Formula, System, Theory, Remark, Result
CH3CH(CH3)OH(ads) → CH3C(CH3)OH(ads) + H(ads) on Ir(111) at a CH2CHCH2 precoverage of 2.9 nm⁻², 1.03 nm² surface supercell, harmonic transition-state theory on rev-vdW-DF2, "this method missed its lab check on clean surfaces' barriers; the layer rearranges into a higher form than its reference, and a lower one may exist; may be too fast, as any rise to the separated fragments isn't counted", "base-10 logarithm of the forward reaction rate constant in s⁻¹ at 200 °C 2.8; base-10 logarithm of the forward reaction rate constant in s⁻¹ at 300 °C 4.6; base-10 logarithm of the forward reaction rate constant in s⁻¹ at 400 °C 5.9; common logarithm of the reaction probability per surface collision from the gas phase at 300 °C, layer blocking not included -7.5"
formation of SiH2N(CH3)2* and H* from SiH3N(CH3)2* on the Ni/Si-terminated NiSi(111) slab with N(CH3)2 preadsorbed at a surface density of 3.5 nm⁻², 1.16 nm² surface supercell, harmonic transition-state theory on RPBE//rev-vdW-DF2, "an adsorbed state may be short-lived; the barrier may be far too high, as the path may not begin at the reactant's lowest pose; getting through the layer probably has a higher barrier; may be too fast, as any rise to the separated fragments isn't counted; the reactant is unbound in this method, so this means little", base-10 logarithm of the forward reaction rate constant in s⁻¹ at 200 °C -3.6; base-10 logarithm of the forward reaction rate constant in s⁻¹ at 300 °C -1.1; base-10 logarithm of the forward reaction rate constant in s⁻¹ at 400 °C 0.7
Ti(CH3)Cl3* + SiH3* → Ti(CH3)Cl2* + SiH3Cl* on Ti5Si3(0001) (Si/Ti termination), -, harmonic transition-state theory on rev-vdW-DF2, this method missed its lab check on barriers; the program warned about an electronic state; a lower minimum lies just before the saddle; no saddle was found on the path, "log₁₀(k_1/s⁻¹), forward step, per site with θ = 1 for each adsorbed reactant, T = 200 °C 2.2; log₁₀(k_1/s⁻¹), forward step, per site with θ = 1 for each adsorbed reactant, T = 300 °C 4.3; log₁₀(k_1/s⁻¹), forward step, per site with θ = 1 for each adsorbed reactant, T = 400 °C 5.9"
Co(CH2CHCH2)(CO)3* ⟶ Co(CO)3* + CH2CHCH2* on Co/Si-terminated CoSi(100) with a CH3 areal density of 5.1 per nm², 1.56 nm² surface supercell, harmonic transition-state theory on RPBE//rev-vdW-DF2, "the barrier may be too high, as the path starts above the reactants' lowest state; may be too fast, as any rise to the separated fragments isn't counted; the reactant is unbound in this method, so this means little", base-10 logarithm of the forward reaction rate constant in s⁻¹ at 200 °C -6.7; base-10 logarithm of the forward reaction rate constant in s⁻¹ at 300 °C -3.3; base-10 logarithm of the forward reaction rate constant in s⁻¹ at 400 °C -0.8